We ran r2SCAN+rVV10 on a free-standing (001) film of 5 cation layers cut from monoclinic (P21/c) Hf0.5Zr0.5O2 (Hf and Zr in alternate planes, bare) (remark: not checked against measurements) and found that its mean cation q_Bader (cation layer 1 from the higher-E_vac face) is 2.60 e, its mean cation q_Bader (cation layer 2 from the higher-E_vac face) is 2.66 e, its mean cation q_Bader (cation layer 3 from the higher-E_vac face) is 2.66 e, its mean cation q_Bader (cation layer 4 from the higher-E_vac face) is 2.66 e and its mean cation q_Bader (cation layer 5 from the higher-E_vac face) is 2.59 e. When an antipolar Pbca ZrO2 (201) slab in vacuum (5 cation layers) (orientation given in the axes of a 10.1 × 5.3 × 5.1 Å cell, both faces clean) is calculated with r2SCAN+rVV10 (remark: not checked against measurements; it may have no barrier to the lower form; only metastable), the mean cation q_Bader (cation layer 1 from the higher-E_vac face) is 2.60 e, the mean cation q_Bader (cation layer 2 from the higher-E_vac face) is 2.66 e, the mean cation q_Bader (cation layer 3 from the higher-E_vac face) is 2.67 e, the mean cation q_Bader (cation layer 4 from the higher-E_vac face) is 2.66 e and the mean cation q_Bader (cation layer 5 from the higher-E_vac face) is 2.60 e. When a c-HfO2 (110) slab in vacuum (Fm-3m, 12 cation layers) (both faces clean, not allowed to lower its symmetry) is calculated with r2SCAN+rVV10 (remark: not checked against measurements; keeps its phase only while its symmetry is held), the cation Bader charge averaged over cation layer 1 on both sides (layer 1 = outermost) is 2.60 e, the cation Bader charge averaged over cation layer 2 on both sides (layer 1 = outermost) is 2.68 e, the cation Bader charge averaged over cation layer 3 on both sides (layer 1 = outermost) is 2.69 e, the cation Bader charge averaged over cation layer 4 on both sides (layer 1 = outermost) is 2.70 e, the cation Bader charge averaged over cation layer 5 on both sides (layer 1 = outermost) is 2.70 e and the cation Bader charge averaged over cation layer 6 on both sides (layer 1 = outermost) is 2.70 e.